{"formula": "NaLiSn₄As₄", "sg": "P2/m", "xc": "PBE", "Na–neighbour distance averaged over the 6 closest atoms [angstrom]": 3.041, "Li–neighbour distance averaged over the 6 closest atoms [angstrom]": 2.950}